Compound & Space group & Functional & Theoretical lowest direct bandgap [eV] \\
\hline
SrLaCuSe3 & P2_1/m, no. 11 & HSE06 hybrid DFT & 1.549 \\